Calculated properties

compound & space group & case & method & remark & result \\
\hline
single-atom Ni on a suspended graphene sheet with a 4N-substituted divacancy rim & - & - & HSE06+rVV10 on r2SCAN+rVV10 geometries & the same calculation in r2SCAN+rVV10 missed its lab check & binding energy at the most stable site, relative to the free atom (positive = bound) 7.25 eV; most favourable site energy, adatom on the perfect sheet taken as zero -6.69 eV \\
gaseous TiCp2Cl & - & name: chlorobis(cyclopentadienyl)titanium & ωB97M-V//ωB97X-D3(BJ) & - & Ti 3d AO contribution to the ionized MO (vertical ionization) 87 %; C 2p AO contribution to the ionized MO (vertical ionization) 5 %; RMS radius of the orbital vacated by vertical ionization 1.2 Å \\
Cs–Os pair (neutral atoms, isolated) & - & spin-polarized (unrestricted), lowest state found & scalar-relativistic r2SCAN & - & N_α − N_β at R = 1.5 Å 1; N_α − N_β at R = 1.6 Å 1; N_α − N_β at R = 1.8 Å 1; N_α − N_β at R = 2 Å 1; N_α − N_β at R = 2.2 Å 3; N_α − N_β at R = 2.4 Å 3 \\
amorphous InGaZnO4 of low density (4.75 g/cm³) & - & Zn atom (bonded to 4 O at 1.92 to 2.15 Å), defect-free, quenched sample 6 & LAK on r2SCAN geometries & such values missed their lab check; a learned potential made the glass & ⁶⁷Zn C_Q 27.2 MHz \\
Ti–Sn pair (neutral atoms, isolated) & - & most stable electronic state found, E = 0 for the dissociated atoms & scalar-relativistic CCSD(T) & not checked against measurements & interatomic potential at 0.6 Å 1041.0 eV; interatomic potential at 0.7 Å 600.4 eV; interatomic potential at 0.8 Å 369.2 eV; interatomic potential at 0.9 Å 238.9 eV; interatomic potential at 1 Å 159.9 eV; interatomic potential at 1.1 Å 108.2 eV \\
Si(CH3)3(N(C(CH3)(NCH3))(CH3)) in the adsorbed state on the (111) face of Cu & - & - & optB88-vdW//rev-vdW-DF2 & the same calculation in rev-vdW-DF2 missed its lab check & adsorption energy ΔE_ads (exothermic negative) -1.14 eV; reaction energy of formation from gaseous CH4, NH3, SiH4 and H2 3.68 eV \\
Si(nPr)(OMe)3 adsorbed on bare β-Mo2N(001) & - & molecular adsorption, coverage 0.69 nm⁻² & rev-vdW-DF2 & the same calculation in r2SCAN+rVV10 missed its lab check; the surface is metastable, as it has a lower form & adsorbate binding energy E_b (more negative = stronger binding) -2.11 eV \\
reaction Hf(N(CH3)2)3(NH2)* → Hf(N(CH3)2)2(NH2)* + N(CH3)2* on Hf/N-terminated HfN(100) & - & - & harmonic transition-state theory on rev-vdW-DF2 & this method missed its lab check on barriers & lg(k_fwd/s⁻¹) at 200 °C 0.6; lg(k_fwd/s⁻¹) at 300 °C 2.9; lg(k_fwd/s⁻¹) at 400 °C 4.5 \\
V_O in Ru(0001)/a-HfO2/Ru(0001) & - & in amorphous HfO2, 3.3 Å from the outermost electrode layer at interface 1, site with 3 Hf nearest neighbours, areal density 10.5×10¹³ cm⁻² & HSE & one site in one model; run without spin; only its sign was checked against measurements & change in electron barrier height, ΔΦ_B,n (positive = higher EWF) -0.44 eV \\
wurtzite CdS & P63mc & Cu on Cd's site & r2SCAN+rVV10 & - & number of unpaired spins in charge state 0 1; number of unpaired spins in charge state -1 0.0 \\
N vacancy near the pseudomorphic Al0.25Ga0.75N/GaN(0001) interface & - & 1.6 Å into the GaN from interface 1 (Ga-face (0001) GaN against Al0.25Ga0.75N), site bonded to 4 Ga & HSE & one site in one model & net spin moment of the cell at charge 0 1 μ_B; d(Ga–Ga), shortest across the vacancy in the 0 charge state 2.94 Å; Hirshfeld spin on the main spin-bearing atom, Ga, q = 0 0.15 μ_B \\
hydroxylated α-quartz SiO2(0001) (9.7 geminal silanols/nm²) & - & etch step (*O)SiF3 + PF5(g) → *OPF4 + SiF4(g) (PF5 breaking the last Si-O back bond; once the site has reacted with 1 HF), 1.44 nm² surface cell & rev-vdW-DF2//r2SCAN+rVV10 & not checked against measurements; includes a rearrangement after desorption; other bonds change too & desorption energy of the gas-phase product -2.15 eV \\
amorphous oxide with a metal composition of In:Ga:Zn = 1:1:4 & - & O atom (bonded to 1 In, 1 Ga and 1 Zn; to 1 In, 1 Ga and 2 Zn without the defect; 2.87 Å from the defect) at an O vacancy holding two H (charge +2; as one H on metal and a hydroxyl; the missing O was bonded to 1 In and 3 Zn; nearest metals Zn at 1.9 Å, Zn at 2.0 Å, Zn at 2.4 Å, In at 2.6 Å and Ga at 3.1 Å) & r²SCAN & such values missed their lab check; a learned potential made the glass & nuclear quadrupole coupling constant C_Q of ¹⁷O 4.30 MHz; electric-field-gradient (EFG) asymmetry η 0.59 \\
hydroxylated anatase TiO2(001) (4.7 terminal OH per nm²) with adsorbed SF6 & - & molecular adsorption, coverage 0.78 nm⁻² & r2SCAN+rVV10 & the real surface's reconstruction is left out & distortion energy of the surface on adsorption 0.00 eV; molecular deformation energy on adsorption 0.00 eV; interaction energy between the deformed adsorbate and the deformed surface -0.32 eV; change in nonlocal dispersion energy on adsorption -0.22 eV \\
cubic gallium(III) phosphide & - & phosphorus vacancy (V_P), charge 0, spin 1/2, about Cs symmetry, nucleus: Ga with 3 P at 2.38 to 2.48 Å, 3.64 Å from the atom with the most spin & PBEsol on HSE06 geometries & this charge is never the stable one; the isotropic part lacks core polarization & isotropic hyperfine parameter a(⁶⁹Ga) 825 MHz; b(⁶⁹Ga) (axial hf term, A∥ = a + 2b) 21.0 MHz \\
SiClF(a) → SiCl(a) + F(a) on the Si-terminated (110) face of Mo3Si & - & - & r2SCAN+rVV10//rev-vdW-DF2 & the same calculation in rev-vdW-DF2 missed its lab check & forward barrier E_a,fwd, referenced to the adsorbed reactant 0.72 eV \\
reaction 1/5 Mo3Si(s) + MoCl4(g) → 8/5 MoCl2(s) + 1/5 SiCl4(g) & - & - & r2SCAN+rVV10//rev-vdW-DF2 & this method missed its lab check, putting depositions too far uphill & E_elec(products) − E_elec(reactants) -2.20 eV; ΔG at 200 °C with each gas at 1 bar -1.19 eV; ΔG at 300 °C with each gas at 1 bar -0.99 eV; ΔG at 400 °C with each gas at 1 bar -0.80 eV \\
gas-phase ion-pair formation e⁻ + Si(NMe2)2(OiPr) → Si(NMe2)(OiPr)⁺ + NMe2⁻ + e⁻ & - & - & PBE0-D3(BJ)//ωB97X-D3(BJ) & not checked against measurements & thermochemical onset at 0 K 9.23 eV \\
slab model of the monoclinic HfO2 (110) surface (P21/c, free-standing, 8 cation layers) & - & oxygen replaced with nitrogen on both faces, 1 × (3 out, 2 in) per face per 38 Å² cell & r2SCAN+rVV10 & the same calculation in HSE06 missed its lab check; the k-mesh can miss a band edge & mean bulk-based ionization potential (IP) of the top and bottom surfaces 6.26 eV \\
amorphous oxide with a metal composition of In:Ga:Zn = 1:2:1 & - & O atom (neighbours Ga at 1.86 Å (which has 3 O), Ga at 1.96 Å (4 O), In at 2.17 Å (6 O), Zn at 2.34 Å (5 O); 3.02 Å from the defect) at an O vacancy (charge +1; the missing O was bonded to 1 In, 2 Ga and 1 Zn; nearest metals Ga at 1.8 Å, Zn at 2.3 Å, Ga at 2.4 Å, In at 2.5 Å and Ga at 3.6 Å) & LAK on r2SCAN geometries & a learned potential made the glass; this form is never the stable one in HSE06 & s-projected atomic spin population (PAW sphere) 0.005 electrons; p component of the local spin magnetization in the PAW sphere 0.058 electrons \\
AuAl & P2_1/m & at stoichiometry, unit cell with monoclinic angle β = 92° & PBEsol + transition-state theory with r2SCAN vibrations & the same calculation in r2SCAN missed its lab check on diffusion in compounds; a lower path may exist & local Arrhenius slope −k_B ∂ln D/∂(1/T) at 300 °C for net-transport, non-tracer D of whole formula units along b 1.76 eV; log10 of the mass-transport (not tracer) diffusion coefficient of whole formula units in cm²/s at 100 °C along the b axis -25.3; log10 of the mass-transport (not tracer) diffusion coefficient of whole formula units in cm²/s at 300 °C along the b axis -17.1; log10 of the mass-transport (not tracer) diffusion coefficient of whole formula units in cm²/s at 400 °C along the b axis -14.8 \\
the gas-phase dissociation CFClI⁻ → CFI + Cl⁻ & - & - & ωB97M-V//ωB97X-D3(BJ) & not checked against measurements & D(0 K) 1.44 eV \\
the gas-phase ligand exchange Ru(EtCp)(dmpd) + Al(CH3)3 → Ru(dmpd)(CH3) + Al(EtCp)(CH3)2 & - & dmpd: 2,4-dimethylpentadienyl & r2SCAN-D4//ωB97X-D3(BJ) & not checked against measurements & enthalpy of reaction at 298 K 224.7 kJ/mol \\
Nd-doped rutile TiO2 with 2 Nd replacing Ti and 1 O vacancy per 16 formula units & - & minimum-energy configuration among those examined, no residual stress, sp. gr. P1, rutile parent-cell axes (a ≤ b) & PBEsol on r2SCAN+rVV10 geometries & this method missed its lab check; the rutile cell is partly reconstructed; the rutile cell can't hold a distortion that may lower it & ε_∞,aa 6.09; high-frequency dielectric constant along b 6.16; optical-frequency dielectric constant for E ∥ c 6.99 \\
hcp ruthenium metal & P6_3/mmc & diffusion of interstitial oxygen, path: the lowest for long-range travel along one line & GGA-PBEsol & a rival form or path lies close; this method missed its lab check & E_m(ΔV/V_0 = -1.5%, hydrostatic strain) 1.067 eV; E_m(ΔV/V_0 = +1.5%, hydrostatic strain) 1.055 eV; E_m at -2% biaxial (001) in-plane strain 1.751 eV; E_m at +2% biaxial (001) in-plane strain 0.528 eV; E_m under [100] uniaxial stress at -1% strain 1.175 eV; E_m under [100] uniaxial stress at +1% strain 0.948 eV \\
the aqueous cleavage of the Si-N bond of Si(NH2)2F-NHSiH3 (a cluster model of silicon nitride) by H3PO4 & - & no further explicit waters, etchant at 1 mol/L, associative path & LC-ωPBE-D3(BJ)/SMD//B3LYP-D4 & this method missed its lab check & ΔG of the product complex vs. separated reactants (25 °C) -69.9 kJ/mol \\
the reaction WO2F2* → WOF2* + O* on W(110) & - & - & rev-vdW-DF2 & this method missed its lab check & forward barrier E_a,fwd, referenced to the adsorbed reactant 0.27 eV; apparent activation energy relative to the gas-phase reactant -3.48 eV \\
an O vacancy in amorphous In-Ga-Zn oxide (In:Ga:Zn = 2:3:1) & - & mean over 10 sites with 1 In + 2 Ga around the O site & HSE & a learned potential made the glass; not checked against measurements; the RPA puts such levels lower in energy; some of its traps are shallow in r2SCAN, and may ionise in a larger cell & E_c − ε(0/2+) 0.04 eV; energy of the conduction band minimum relative to the (+2/0) transition level, after any downhill hop at each charge -0.10 eV; E_c − E_t(+2/0), both charges kept at one site 0.11 eV \\
gas-phase ion-pair formation e⁻ + ReO2(OMe) → ReO(OMe)⁺ + O⁻ + e⁻ & - & - & B2GP-PLYP-D3(BJ)//ωB97X-D3(BJ) & not checked against measurements & thermochemical onset at 0 K 13.80 eV \\
gas-phase dissociative ionization e⁻ + SnMe3F → SnMe3⁺ + F + 2 e⁻ & - & - & ωB97M-V//ωB97X-D3(BJ) & not checked against measurements & thermochemical onset at 0 K 11.64 eV \\
bixbyite In2O3 & Ia-3 & interstitial Ru, in the lowest form on its migration path & r²SCAN & a doubtful electronic state; not checked against measurements & relaxation volume of the defect with charge +2, electron chemical potential at the VBM 9.8 Å³; charge-state +2 relaxation volume, Fermi level pinned to the conduction band edge 20.6 Å³ \\
a free-standing (011) film of 4 cation layers cut from polar orthorhombic (Pca21) ZrO2 & - & polar axis c, with 1 × (OH⁻ added on the positive face and H⁺ added on the negative face) per 38 Å² cell & r2SCAN+rVV10 & not checked against measurements & expansion (+) or contraction (−) of the 1–2 cation layer spacing relative to bulk (numbering starts at the face the polarization points toward) -24.7 %; expansion (+) or contraction (−) of the 2–3 cation layer spacing relative to bulk (numbering starts at the face the polarization points toward) 15.3 %; expansion (+) or contraction (−) of the 3–4 cation layer spacing relative to bulk (numbering starts at the face the polarization points toward) -13.6 % \\